{"formula": "NiAs-type AlP", "xc": "GFN1-xTB (tight binding)", "elastic constant C44 [GPa]": 16.74, "Poisson's ratio (Hill average)": 0.378, "longitudinal speed of sound in a polycrystal [km/s]": 6.487, "transverse speed of sound in a polycrystal [km/s]": 2.877, "elastic Debye temperature [K]": 371.9, "measured": "AlP (F-43m): Debye temperature = 687 K (300 K)"}
{"formula": "TiNbIr2SiGe", "sg": "P-6m2, No. 187", "case": "m/n superlattice, m = 2, n = 2", "xc": "DFT-PBEsol", "elastic constant C44 [GPa]": 80.57, "Poisson's ratio (Hill average)": 0.320, "longitudinal speed of sound in a polycrystal [km/s]": 5.543, "transverse speed of sound in a polycrystal [km/s]": 2.854, "elastic Debye temperature [K]": 388.7}